Calculated properties

BaCdPF (P4/nmm), (1 0 0) surface plane, 8.7 Å thick film
functional: hybrid DFT (HSE06)
theoretical smallest direct gap: 1.778 eV